Q: What does r2SCAN meta-GGA give for a (110) slab of cubic TaTcIrAl intermetallic in No. 216 (slab thickness = 13.1 Å)?
A: The N(E) within ~0.2 eV of EF is 0.366 states/eV per atom.

Task: estimate the DFT (PBEsol) result for a (110) slab of tetragonal Fe5PtPdNi3 intermetallic in No. 99 (slab thickness = 3.7 Å).
Answer: N(E) within ~0.2 eV of EF 1.078 states/eV per atom, spin polarization P close to the Fermi level -61.08 % and maximum local spin moment 3.102 μB

Q: What does EV93 give for monoclinic ZrTi2Nb6 intermetallic in No. 12?
A: The N(E) within ~0.2 eV of EF is 1.647 states/eV per atom.

Task: estimate the r2SCAN meta-GGA result for hexagonal RhNi3 intermetallic in No. 194.
Answer: N(E) within ~0.2 eV of EF 1.357 states/eV per atom, spin polarization P close to the Fermi level -77.27 % and maximum local spin moment 0.920 μB

Task: estimate the DFT-LDA result for the tetragonal titanium germanide Ti2Ge(101) surface in No. 140 (slab thickness = 7.8 Å).
Answer: N(E) within ~0.2 eV of EF 1.003 states/eV per atom

Q: What does optPBE-vdW give for the simple cubic polonium(311) surface (slab thickness = 7.0 Å)?
A: The N(E) within ~0.2 eV of EF is 0.702 states/eV per atom.

Q: What does r2SCAN meta-GGA give for a (001) slab of tetragonal TaRu2 intermetallic in No. 141 (slab thickness = 6.0 Å)?
A: The N(E) within ~0.2 eV of EF is 0.965 states/eV per atom.

Task: estimate the MVS result for a (10-10) slab of hexagonal YAuIn intermetallic in No. 189 (slab thickness = 13.2 Å).
Answer: N(E) within ~0.2 eV of EF 0.606 states/eV per atom

Q: What does HSE06 hybrid DFT give for a (110) slab of tetragonal Hf2NbGa intermetallic in No. 123 (slab thickness = 4.9 Å)?
A: The N(E) within ~0.2 eV of EF is 0.855 states/eV per atom.

Q: What does HSEsol give for a (10-10) slab of rhombohedral La4In3 intermetallic in No. 148 (slab thickness = 8.4 Å)?
A: The N(E) within ~0.2 eV of EF is 0.680 states/eV per atom.

Task: estimate the r2SCAN meta-GGA result for tetragonal RhAuIn4 intermetallic in No. 123.
Answer: N(E) within ~0.2 eV of EF 0.428 states/eV per atom

Task: estimate the HSE06 hybrid DFT result for a (10-10) slab of hexagonal MoIr3 intermetallic in No. 194 (slab thickness = 4.7 Å).
Answer: N(E) within ~0.2 eV of EF 0.751 states/eV per atom

Task: estimate the r2SCAN meta-GGA result for orthorhombic nickel tin arsenide Ni5SnAs2 in No. 71.
Answer: N(E) within ~0.2 eV of EF 0.637 states/eV per atom

Q: What does DFT (PBEsol) give for the tetragonal neodymium cobalt phosphide NdCo2P2(101) surface in No. 139 (slab thickness = 3.5 Å) (remark: doubtful: the cells may be in different spin or electronic states, so their differences needn't come from the stated change)?
A: The N(E) within ~0.2 eV of EF is 1.845 states/eV per atom and the spin polarization P close to the Fermi level is 79.11 %.

Task: estimate the DFT-LDA result for a (110) slab of orthorhombic BaGa2Al4 intermetallic in No. 65 (slab thickness = 8.6 Å) (remark: doubtful).
Answer: N(E) within ~0.2 eV of EF 0.395 states/eV per atom

Task: estimate the DFT (PBEsol) result for the (110) surface of Rh5Cu in P4/mmm (3.8 Å film).
Answer: N(E) within ~0.2 eV of EF 2.225 states/eV per atom

Q: What does HSE06 hybrid DFT give for the monoclinic potassium silver fluoride KAgF5(100) surface in No. 12 (slab thickness = 4.2 Å)?
A: The N(E) within ~0.2 eV of EF is 0.060 states/eV per atom.

Task: estimate the DFT-LDA result for a (100) slab of orthorhombic AgCu5 intermetallic in No. 65 (slab thickness = 10.9 Å).
Answer: N(E) within ~0.2 eV of EF 0.301 states/eV per atom

Task: estimate the TASK result for a (110) slab of tetragonal Nb2MoZn intermetallic in No. 123 (slab thickness = 9.2 Å).
Answer: N(E) within ~0.2 eV of EF 0.676 states/eV per atom

Q: What does rev-vdW-DF2 give for a (001) slab of orthorhombic LaIrIn2 intermetallic in No. 63 (slab thickness = 12.2 Å)?
A: The N(E) within ~0.2 eV of EF is 0.632 states/eV per atom.

Q: What does DFT (PBEsol) give for a film with its surfaces parallel to the (10-10) planes of YAgSn intermetallic (~8 Å thick)?
A: The N(E) within ~0.2 eV of EF is 0.624 states/eV per atom.

Task: estimate the WC result for the (100) surface of RuRh3 in I4/mmm (7.5 Å film).
Answer: N(E) within ~0.2 eV of EF 1.797 states/eV per atom

Q: What does HSE06 hybrid DFT give for a (11-20) slab of trigonal BaCaPt2Ga2 intermetallic in No. 164 (slab thickness = 6.6 Å) (remark: doubtful)?
A: The N(E) within ~0.2 eV of EF is 0.401 states/eV per atom.

Q: What does r2SCAN meta-GGA give for the rhombohedral barium nickel germanide Ba2NiGe(11-20) surface in No. 160 (slab thickness = 6.4 Å)?
A: The N(E) within ~0.2 eV of EF is 1.122 states/eV per atom.

Q: What does rev-vdW-DF2 give for monoclinic calcium palladium germanide Ca2Pd2Ge in No. 15?
A: The N(E) within ~0.2 eV of EF is 0.532 states/eV per atom.

Task: estimate the DFT-LDA result for the (001) surface of Rh4Co in C2/m (16.8 Å film).
Answer: N(E) within ~0.2 eV of EF 1.637 states/eV per atom, spin polarization P close to the Fermi level -7.52 % and maximum local spin moment 1.543 μB

Task: estimate the DFT-LDA result for TiMo6 in Fmmm.
Answer: N(E) within ~0.2 eV of EF 0.706 states/eV per atom

Task: estimate the r2SCAN+rVV10 result for a (110) slab of tetragonal HfTiMnRh intermetallic in No. 99 (slab thickness = 4.4 Å) (remark: doubtful).
Answer: N(E) within ~0.2 eV of EF 0.959 states/eV per atom, spin polarization P close to the Fermi level -40.18 % and maximum local spin moment 3.230 μB

Q: What does r2SCAN meta-GGA give for a (110) slab of cubic RhNiAl2 intermetallic in No. 225 (slab thickness = 4.1 Å)?
A: The N(E) within ~0.2 eV of EF is 0.558 states/eV per atom.

Q: What does HSEsol give for a film with its surfaces parallel to the (10-10) planes of Pd2Ga2Al intermetallic (around 11 Å in thickness, indices relative to the ordered structure's axes)?
A: The N(E) within ~0.2 eV of EF is 0.326 states/eV per atom.

Q: What does r2SCAN meta-GGA give for a (100) film of PdAu2Sn6 (about 10 Å thick (on the ordered crystal's own axes)) (remark: doubtful)?
A: The N(E) within ~0.2 eV of EF is 0.470 states/eV per atom.

Task: estimate the WC result for a (010) slab of orthorhombic BaAg5Zn2 intermetallic in No. 71 (slab thickness = 7.6 Å) (remark: doubtful).
Answer: N(E) within ~0.2 eV of EF 0.509 states/eV per atom